Calculated properties

## KRbY2Cd2As4 in Cm, +1.5% biaxial strain in the (001) plane
PBE results
direction-averaged hole mass mh (harmonic mean): 0.369 m_e

## PbMgS2 in #160, at 3 GPa
LDA results
effective mass of electrons: 0.48 m_e